Calculated properties

| Formula | System | Method | Remark | Result |
|---|---|---|---|---|
| magnesium and hafnium co-doped GaN, rocksalt phase, at 16.7% and 16.7% of the cation sites, respectively | zero stress, one Ga32Mg8Hf8N48 special quasirandom structure (SQS) | HSE06 on r2SCAN+rVV10 geometries | this method missed its lab check | theoretical electronic band gap (counting any defect levels) 3.05 eV |
| amorphous InGaZnO4 with a low mass density of 5.24 g cm⁻³ | Ga atom (bonded to 4 O; 3.24 Å from the defect) at an O vacancy holding one H (charge +1; as H on metal; the missing O was bonded to 1 In and 2 Zn; nearest metals Zn at 1.8 Å, In at 2.2 Å, Zn at 2.9 Å, Ga at 3.1 Å and Ga at 3.2 Å) | r2SCAN | not checked against measurements; a learned potential made the glass; without the cell's charged background, about 0.2 eV higher per unit of positive charge; with the core hole its sign may differ | initial-state chemical shift of the Ga 1s binding energy from its mean in the defect-free film -0.07 eV; Ga 1s binding energy shift without final-state effects, relative to the same atom in the absence of the defect 0.29 eV |